Calculated properties

According to optB88-vdW, a Pt-on-Cu substitution in CuTi5 in Cmmm, No. 65 (1 out of 6) has a near-Fermi-level density of states (DOS, window half-width ≈ 0.4 eV) of 1.504 states/eV per atom. According to PBEsol, a Ta-on-Sc substitution in Cu4Ni2Sc in I4/mmm, No. 139 (1 out of 4) has a near-Fermi-level density of states (DOS, window half-width ≈ 0.4 eV) of 0.710 states/eV per atom.